Simulation summary

[revPBE] Al₃N₂P (#156), neutral interstitial H atom (Hᵢ), 24-site supercell (remark: doubtful): electronic DOS in a window of about ±0.4 eV centered on the Fermi energy = 0.069 states/eV per atom
[LDA] cobalt disilicide (#166), Fe dopant on a Co site (Fe_{Co}), -2.25% biaxial strain in the (111) plane, 1/8 doping (remark: doubtful: it includes the strain energy of another functional's geometry): substitutional energy = 0.56 eV